beta-Si3N4 (P63/m), interstitial N, charge +2, spin 1/2, about Cs symmetry, nucleus: N with 3 Si at 1.67 to 1.74 Å, 2.57 Å from the atom with the most spin; r2SCAN on HSE06 geometries (remark: in a test radical the isotropic part was over 25% off the all-electron value); ¹⁴N isotropic hyperfine coupling constant 12.3 MHz; axial part b of the ¹⁴N hyperfine interaction (A∥ = a<sub>iso</sub> + 2b) 4.65 MHz